Computed values

| Formula | Case | Functional | Remark | Result |
|---|---|---|---|---|
| gas-phase ligand exchange Ti(N(CH3)2)4 + SiH2Cl2 → Ti(N(CH3)2)3Cl + SiH2ClN(CH3)2 | - | PBE0-D3(BJ)//ωB97X-D3(BJ) | not checked against measurements | activation enthalpy at 298 K (from separated reactants, singlet path) -3.8 kJ/mol |
| amorphous mixed oxide of indium, gallium and zinc in the atomic proportions 2:1:1 | O atom (bonded to 3 In and 1 Zn; 2.98 Å from the defect) at an O vacancy holding two H (charge +2; as one H on metal and a hydroxyl; the missing O was bonded to 1 In, 1 Ga and 2 Zn; nearest metals In at 1.8 Å, Zn at 2.0 Å, Zn at 2.2 Å, Ga at 2.4 Å and Zn at 3.6 Å) | r2SCAN meta-GGA | not checked against measurements; a learned potential made the glass; without the cell's charged background, about 0.2 eV higher per unit of positive charge; with the core hole its sign may differ | initial-state O 1s binding-energy shift (relative to its element's mean in the defect-free film) 0.05 eV; initial-state O 1s binding-energy shift (relative to the same atom without the defect) -0.03 eV |
| heterostructure of monolayer MoS₂ on polar monolayer CuBiP₂S₆ | 2×2 overlayer on a 1×1 polar substrate strained to fit, Cu side up, substrate P↑ (toward MoS₂) | rev-vdW-DF2 | not checked against measurements | valence band maximum relative to the vacuum above -6.072 eV; conduction band minimum relative to the vacuum above -4.410 eV |
| capture of a free electron by vapor-phase Mo(C₂H₄)(CO)₄ with dissociation to Mo(C₂H₄)(CO)₃⁻ + CO | - | ωB97M-V//ωB97X-D3(BJ) | not checked against measurements | thermochemical threshold energy at 0 K 0.05 eV |
| wurtzite AlN with Sc on 8.33% of the cation sites | stress-free, one quasi-random Al44Sc4N48 cell | DFT-LDA | the same calculation in r2SCAN+rVV10 missed its lab check | electromechanical coupling kt² 11.1 % |
| Al-doped layered hexagonal Ga₀.₇₅Sc₀.₂₅N (33.3% of cation sites, layers held flat) | no applied stress, one SQS realization with cell contents Ga₂₀Al₁₆Sc₁₂N₄₈ | DFT-LDA | - | lattice constant a 3.384 Å; lattice constant c 4.369 Å |
| polar orthorhombic (Pca21) HfO2 | clamped to the polar phase's (101) plane at +1% biaxial strain, in its own lowest orientation | r2SCAN+rVV10 | - | mean Bader charge of Hf 2.73 e; mean Bader charge of O -1.37 e |
| the reaction CH2C(CH)N* → CH2CN* + CH* on Si-terminated TaSi2(10-12) | - | optB88-vdW//rev-vdW-DF2 | not checked against measurements | reaction energy (each species adsorbed separately) 0.21 eV |
| conversion of adsorbed TiF₄ and adsorbed SiI₃ into adsorbed TiF₃ and adsorbed SiFI₃ on Si-terminated C54-TiSi₂(111) | - | r2SCAN+rVV10//rev-vdW-DF2 | this method puts whole depositions too far uphill | reaction energy (each species adsorbed separately) 0.40 eV |
| gas-phase dissociation TaF4(OSiMe3) → TaF3(OSiMe3) + F | - | PBE0-D3(BJ)//ωB97X-D3(BJ) | not checked against measurements | bond dissociation energy at 0 K 6.00 eV |
| elementary step CH₃Br* + * → CH₃* + Br* on Mo(111) | - | r2SCAN+rVV10//rev-vdW-DF2 | not checked against measurements | reaction energy (each species adsorbed separately) -2.66 eV |
| bare Ru(0001) surface | C atom (in CH3; bonded to 3 H, and to 3 Ru of the surface; one of 2 alike) of reacted InMe3 (split into CH3In (on Ru) and 2 × CH3 (on Ru)), at a coverage of 0.99/nm² | PBEsol ΔSCF on r2SCAN+rVV10 geometries | its lab check passed, but had no case like this; other products may be lower | core-level C 1s binding energy (from the Fermi level, calibrated to one measured line) 284.28 eV |
| the aqueous cleavage of the Ge-O bond of Ge(OH)2F-OGe(OH)3 (a cluster model of GeO2) by H2O2 (keeping its O-O bond) | 3 further explicit waters, etchant at 1 mol/L, associative path | r2SCAN-D4/SMD//B3LYP-D4 | this method missed its lab check | Gibbs energy barrier at 25 °C (largest rise from the reactants or any minimum reached first) 27.0 kJ/mol; log10 of the Eyring rate per bond in s⁻¹ (25 °C, 1 mol/L of etchant) 8.1 |
| the second transition state in the aqueous cleavage of the Si-N bond of Si(NHSiH3)2(OH)-NHSiH3 (a cluster model of silicon nitride) by HF with acetic acid | 3 further explicit waters, etchant at 1 mol/L, its parts already together, associative path; at this point: Si-N breaks | ωB97M-V/SMD//B3LYP-D4 | - | Si-N Wiberg bond order (bond to the leaving group) 0.16; intrinsic atomic orbital charge on the central Si 1.85 e; intrinsic atomic orbital charge on the leaving N -0.99 e |
| gas-phase dissociative ionization e⁻ + c-C4HF7 → c-C4F7⁺ + H + 2 e⁻ | parent molecule: heptafluorocyclobutane | B2GP-PLYP-D3(BJ)//ωB97X-D3(BJ) | this method's mean absolute error is over its lab check's limit | thermochemical threshold energy at 0 K 14.32 eV |
| isolated MgO(100) slab of 8 cation planes built from the B1 (Fm-3m) phase | 2×2 surface unit cell, area 35 Å², HF adsorbed on both sides, 2 on each | r2SCAN+rVV10 | not checked against measurements | mean bond length in cation layer 1 (counted from the surface, mean of both faces) 2.074 Å; mean bond length in cation layer 2 (counted from the surface, mean of both faces) 2.088 Å; mean bond length in cation layer 3 (counted from the surface, mean of both faces) 2.095 Å; mean bond length in cation layer 4 (counted from the surface, mean of both faces) 2.094 Å |
| slab of GaN with Si₃N₄-covered polar faces | N atom (bonded to 4 Ga at 1.94 to 1.97 Å; 5.9 Å into the GaN from the interface at the N face (000-1) of GaN) in a stack | HSE06 hybrid DFT | one small model of the interface | intrinsic-atomic-orbital (IAO) charge of N (ground state) -0.85 e |
| TiO₂:Al,P (α-PbO₂ type, 1 Al_Ti + 1 P_Ti per 16 f.u.) | lowest in energy of the arrangements tried, cell shape and volume relaxed | DFT (PBEsol) | the same calculation in r2SCAN+rVV10 missed its lab check; the rutile cell can't hold a distortion that may lower it; these methods wrongly put other TiO2 phases below rutile; the α-PbO2-type cell's phonons weren't tested | energy relative to the rutile phase -9.0 meV per formula unit |
| surface step NbCl₅* + SiH₃* → NbCl₄* + SiH₃Cl* on the silicon-terminated (101̄2) face of NbSi₂ | - | r2SCAN+rVV10//rev-vdW-DF2 | the same calculation in rev-vdW-DF2 missed its lab check; only an estimate, as no saddle converged; further bonds break past the saddle | activation barrier from the separately adsorbed reactants 1.58 eV |
| perovskite polymorph of SrTiO₃ | P1̄ structure, constrained to the SrVO₃ lattice in the (111) film plane | DFT (PBEsol) | not checked against measurements | lowest zone-center optical phonon (20-atom cell, no LO-TO splitting) 43 cm-1; highest zone-center optical phonon (20-atom cell, no LO-TO splitting) 846 cm-1 |
| asymmetric 61.9° (1 5̄ 5)/(7̄ 1̄ 1) Σ17 CSL boundary in CoSi₂ (CaF2 structure) decorated with C interstitials | stability rank 2 (of 107 sites, from the most stable down) by ML interatomic potential, 0.99 solute atoms per nm² of area | RPBE | not checked against measurements; may depend on the cell's size | segregation energy from its most stable site in bulk CoSi2 (negative if bound) -0.99 eV |
| an isolated pair of neutral S and Nb atoms | lowest electronic state found, classical scattering by the repulsive part of the potential, by centre-of-mass energy | scalar-relativistic PBE0 | not checked against measurements | momentum-transfer cross section (at 100 eV) 3.88 Å²; momentum-transfer cross section (at 300 eV) 2.37 Å²; momentum-transfer cross section (at 1000 eV) 1.17 Å²; momentum-transfer cross section (at 3000 eV) 0.561 Å² |
| amorphous mixed oxide of indium, gallium and zinc in the atomic proportions 5:1:3 | O atom (bonded to 4 In; 3.49 Å from the defect) at an O vacancy holding two H (charge 0; as two H on metals; the missing O was bonded to 2 In and 1 Zn; nearest metals In at 2.1 Å, In at 2.1 Å, Zn at 2.2 Å, In at 3.2 Å and Zn at 3.2 Å) | r2SCAN meta-GGA | such values missed their lab check; a learned potential made the glass | quadrupole coupling C_Q of ¹⁷O -2.54 MHz; field-gradient asymmetry η 0.58 |
| an extra Hf atom in amorphous TiN | relaxed from the largest voids, mean over sites | RPBE on r2SCAN geometries | the same calculation in r2SCAN missed its lab check; a learned potential made the glass; the glass settled further at some sites; single hops understate the barrier to diffusion | barrier of the easiest single hop 1.69 eV; solution energy at the easiest hop's saddle (against bulk Hf) 1.14 eV |